Task: estimate the r2SCAN+rVV10 result for antiparallel bilayer HfSe2 sliding from AbC AcB to AbC BaC stacking (biaxial strain ε = +2%, site order: bottom to top, uppercase = anion) (remark: this method missed its lab check).
Answer: width of a shear domain wall (Frenkel-Kontorova model) 4.61 nm

Q: What does optB86b-vdW give for a bilayer of α-In2Se3 (fourfold side down) on α-In2Se3 (fourfold side up) sliding from AcBbA BcCaB to AcBbA CaAbC stacking (under a vertical pressure of 0.5 GPa, sites lettered from the bottom, anions in capitals) (remark: the same calculation in r2SCAN+rVV10 missed its lab check; a layer's own planes slip at some shifts, so it may keep its form only by symmetry; sensitive to the choice of valence shells)?
A: The width of a shear domain wall (Frenkel-Kontorova model) is 3.01 nm.

Task: estimate the optB86b-vdW result for a stack of two identically oriented WS2 monolayers gliding from the AbA BcB to the AbA CaC arrangement (biaxial strain ε = -2%, site order: bottom to top, uppercase = anion) (remark: the same calculation in r2SCAN+rVV10 missed its lab check; sensitive to the choice of valence shells).
Answer: width of a shear domain wall (Frenkel-Kontorova model) 4.68 nm